4H-SiC, Ga_C, 4H phase, 1×10²⁰ cm⁻³ defects on C h sites, charge state -1, without free-carrier scattering / HSE06 (partly with r2SCAN force constants) + T-matrix and Boltzmann transport (remark: the same calculation in r2SCAN missed its lab check on dopants that give free carriers; the defect's scattering is probably a little low) / defect contribution to the mean phonon scattering rate at 2 THz 0.62 ns⁻¹ / defect contribution to the mean phonon scattering rate at 3 THz 5.2 ns⁻¹ / defect contribution to the mean phonon scattering rate at 4 THz 50 ns⁻¹ / defect contribution to the mean phonon scattering rate at 6 THz 150 ns⁻¹ / defect contribution to the mean phonon scattering rate at 8 THz 120 ns⁻¹ / defect contribution to the mean phonon scattering rate at 12 THz 120 ns⁻¹
gas-phase oxidative addition of Si₂H₆ to RhCl(CO)₂ to form Rh(SiH₃)₂Cl(CO)₂ / ωB97M-V//ωB97X-D3(BJ) (remark: this method missed its lab check on transition metals' reaction enthalpies) / ΔH_r(T = 298 K) -130.9 kJ mol⁻¹ / Gibbs free energy change for the reaction at 100 °C and 1 bar -65.5 kJ mol⁻¹ / Gibbs free energy change for the reaction at 200 °C and 1 bar -47.3 kJ mol⁻¹ / Gibbs free energy change for the reaction at 300 °C and 1 bar -29.2 kJ mol⁻¹ / Gibbs free energy change for the reaction at 400 °C and 1 bar -11.2 kJ mol⁻¹
θ-Al2O3 [C2/m], Cu migration by the interstitial mechanism, path: the lowest for long-range travel along one line, charge +1 / hybrid DFT (HSE06) (remark: not checked against measurements) / activation barrier for hopping 0.03 eV / activation volume for migration (positive when the barrier increases with pressure) -0.4 Å3 / strain derivative of the migration barrier for biaxial strain in the (001) plane (tensile positive) 6 meV/% / dE_m/dε (uniaxial stress ∥ [100], tensile ε > 0) -1 meV/%
gas-phase dissociative electron attachment e⁻ + SiHEt → SiH⁻ + C2H5 / r2SCAN-D4//ωB97X-D3(BJ) (remark: not checked against measurements) / thermodynamic threshold (T = 0 K) 1.27 eV
WCl₅ on mixed F/NH-terminated β-Si₃N₄(0001), 6.0 F and 6.0 NH per nm², molecular adsorption, coverage 0.67 nm⁻² / r2SCAN+rVV10 (remark: not checked against measurements) / ΔE_ads (negative means binding) -0.67 eV
amorphous MoO3 with 4.1 OH per nm² (a model of molybdenum's native oxide), reaction Ru(EtCp)2 → C14H17Ru* + H* (by C-H scission; Ru(EtCp)2 = bis(ethylcyclopentadienyl)ruthenium), 1.46 nm² cell / r2SCAN+rVV10 (remark: one patch of a glass that a learned potential made) / H–O bond length of the newly formed bond in the product 1.00 Å / C–O bond length of the newly formed bond in the product 1.34 Å
clean W(110) surface, reaction Mo(MeCp)(CO)2(NO) → O* + C8H7MoNO2* (Mo(MeCp)(CO)2(NO) = dicarbonyl(methylcyclopentadienyl)(nitrosyl)molybdenum) at a full inhibitor layer of acetic acid (bound by AcOH → C2H3O2* + ½ H2; 7.4 per nm²), less one molecule per cell,, lateral cell area: 1.48 nm² / optB88-vdW//r2SCAN+rVV10 (remark: not checked against measurements; a product has no bond to the surface, and might desorb; its electronic state is in doubt) / ΔE_r for forming the adsorbed products from the non-interacting reactants -1.46 eV
InGaZnO₄ (amorphous, low density, 5.24 g/cm³), H atom (neighbours Zn at 1.72 Å (which has 3 O), In at 1.99 Å (5 O); nearest O at 2.83 and 2.83 Å) at an O vacancy holding one H (charge -1; as H on metal; the missing O was bonded to 2 In and 2 Zn; nearest metals Zn at 2.1 Å, In at 2.2 Å, In at 2.3 Å, Zn at 2.3 Å and Ga at 3.4 Å) / DFT (r2SCAN) (remark: such values missed their lab check, which had only other elements; a learned potential made the glass; it may ionize in a larger cell; metals trap two of the electrons, and in HSE06 such forms are almost never as stable as charge +1) / ²H quadrupole coupling constant C_Q 0.054 MHz / EFG asymmetry parameter η 0.15
ScGe [No. 63], r²SCAN meta-GGA geometry, axes labelled b, a, c from longest to shortest / DFT (r2SCAN) / (ρ₀λ)_a, constant mean free path 50.4 ×10⁻¹⁶ Ω m² / ρ₀λ product along b (constant mean free path approximation) 29.5 ×10⁻¹⁶ Ω m² / ρ₀λ product along c (constant mean free path approximation) 7.39 ×10⁻¹⁶ Ω m² / resistivity times electron mean free path (same λ for all states, from the directional mean of the conductivity) 15.9 ×10⁻¹⁶ Ω m²
normal Si-Si bond in the near-interface region of SiO₂ on (001)-oriented Si (model 3), 1.6 Å into the Si from interface 1, total charge 0, reaction: Si-Si + H2O → Si-OH + H-Si / r2SCAN + transition-state theory with a kT/h prefactor (remark: one path at one site in one model; may include a change elsewhere in the stack; not checked against measurements) / log10(k_forward [s⁻¹]), ZPE included, at 125 °C -22.0 / log10(k_forward [s⁻¹]), ZPE included, at 400 °C -7.5 / log10(k_reverse [s⁻¹]) at 125 °C, incl. ZPE -27.2 / log10(k_reverse [s⁻¹]) at 400 °C, incl. ZPE -10.6
sinoite (Si₂N₂O), V_O, charge -1, spin 1/2, about C1 symmetry, nucleus: N with 3 Si at 1.71 to 1.83 Å, 3.52 Å from the atom with the most spin / PBEsol on HSE06 geometries / ¹⁴N Fermi contact hyperfine constant 31.1 MHz / ¹⁴N anisotropic hyperfine constant b (A∥ = a + 2b) 1.25 MHz / e²Qq/h (¹⁴N) -2.11 MHz / N↑ − N↓ in the atom's Voronoi cell 0.043 electrons
the gas-phase dissociative electron attachment e⁻ + Mo(NtBu)(OH) → Mo(OH) + NtBu⁻ / r2SCAN-D4//ωB97X-D3(BJ) (remark: not checked against measurements) / thermodynamic threshold (T = 0 K) 4.44 eV